* SnSi3C2Ge2 in P3m1, (11-20) surface, 7.2 Å film: r2SCAN ionization energy 4.96 eV
* VOBr2 in Immm, two-dimensional structure, 1L: HSE06+D3(BJ) (remark: doubtful: this k-mesh is coarse for a metal) ionization energy 7.19 eV
* CaSb in P63/mmc, (10-10) face, 8.2 Å thick layer: HSE06 ionization energy 3.13 eV
* MgGaAs in C2, (100) face, 14.8 Å thick layer: r2SCAN+rVV10 ionization energy 4.54 eV
* KAgSe in P4/nmm, (100) face, 17.8 Å thick layer: PBEsol+D3(BJ) ionization energy 3.44 eV
* LiBaGaP2 in C2/m, (100) face, 21.6 Å thick layer: MS1 ionization energy 3.34 eV
* ordered GaTe0.5S0.5, two-dimensional structure: PBEsol ionization energy 5.50 eV
* fergusonite GdNbO4, (010) face, 16.5 Å thick layer: HSE06 ionization energy 8.06 eV
* Rb2CuAuCl6 in I4/mmm, (100) face, 14.0 Å thick layer: HSE06 ionization energy 6.59 eV
* Pb2CdSTe2 in P-3m1, (11-20) face, 4.3 Å thick layer: HSEsol ionization energy 5.42 eV
* TaNbO5 in P21/m, (010) face, 5.7 Å thick layer: PBEsol ionization energy 6.18 eV
* ZnPSeS2 in C2/m, sheet, 2 layers: rVV10 ionization energy 5.97 eV
* Na2CdSiSe4 in I-4, (100) surface, 6.7 Å film: HSE06 ionization energy 6.14 eV
* HfTeSe4 in P2/m, two-dimensional structure, 2L: LAK ionization energy 5.65 eV
* SrAuSbSe3 in P21/m, (010) face, 6.0 Å thick layer: r2SCAN ionization energy 4.85 eV
* Na3GaI4 in I4/mmm, (100) face, 12.8 Å thick layer: r2SCAN ionization energy 5.08 eV